DFT results

LiNbO3-type LiUO3, (11-20) facet, 8.1 Å thick by HSE06 => E_vac − E_VBM 5.7 eV
Cu1 Pt1 Ru2 Zn1 (#15) by PET-OMAD-S (machine-learned potential) => polycrystalline transverse sound velocity 2.566 km s⁻¹, Debye temperature from elastic constants 361.0 K
Co2 Ni3 Pt1 (#38), (010) facet, 6.4 Å thick by optPBE-vdW => magnetic moment 1.0 μ_B/atom
tantalum(II) oxide (#221), Ta-site Mo, 1 out of 12 by r2SCAN => energy of substitution 1.1 eV
SrMgCu2Si2 (C2/m) by r2SCAN => calculated E_gap 0.0 eV
In1 Nb2 Ti2, thin (010)-oriented layer, thickness ≈ 11 Å, indices referred to the ordered cell, Ga substituted for the outermost In by HSE06 => magnetic moment 0.3 μ_B/atom
Mo2GaC MAX phase by r2SCAN+rVV10 => density of electronic states g(E) within roughly 0.4 eV on either side of the Fermi level 0.547 states/eV per atom
CaMg2InO (P4/mmm) by PBEsol => V/N 18 Å^3/atom
VCuGa2 (P4/mmm), neutral V-on-Cu antisite, 32-atom cell, from the pure elements by LDA (remark: doubtful: it includes the strain energy of another functional's geometry) => defect formation enthalpy ΔHf 0.5 eV
Ba2 F1 In1 O3 (#129), (100) facet, 10.4 Å thick by HSE06 => specific surface energy 0.7 J m-2
Au3 Ga6 Sr2 (#189), (10-10) facet, 20.3 Å thick by r2SCAN => work function φ 3.4 eV
Ti1 Zn3 Zr2 (#123), (101) facet, 12.2 Å thick by vdW-DF3-opt1 => density of electronic states g(E) within roughly 0.2 eV on either side of the Fermi level 0.968 states/eV per atom